Simulation summary

reaction MoCp2* + H* → Mo(Cp)* + CpH* on Si-terminated Mo5Si3(110) / rev-vdW-DF2 (remark: the saddle is only one stage's, and another may be higher; the barrier may be far too high, as the path may not begin at the reactant's lowest pose; DFT didn't follow the whole path; the saddle is mainly another motion than the bond's breaking) / transition-state Mo–C bond length for the bond being broken 2.28 Å / length of the forming C-H bond in the transition state 1.10 Å / ν‡ (magnitude of the imaginary frequency, fixed slab) 42 1/cm / transition-state net Bader charge of the adsorbate -0.16 e / zero-point energy contribution to the forward activation barrier 0.09 eV